Calculated properties

Compound; Symmetry; System; Functional; Result
SnSiO₄; C222₁, no. 20; (110) face, film thickness 10.5 Å; GGA-PBE; "average distance from each atom to its closest neighbor 1.702 Å; film thickness (nucleus to nucleus) 8.025 Å; min. internuclear distance 1.609 Å"
AlGaCu₂O₄; P3̄m1, no. 164; -; GGA-PBEsol; static dielectric constant 10.0